DFT results

Ra2B5O9I [Pnn2], interstitial O (O_i), in the growth regime where the defect forms most readily by r2SCAN with HSE06 band edges (remark: further charges may be stable) → formation energy with the Fermi level at midgap 2.10 eV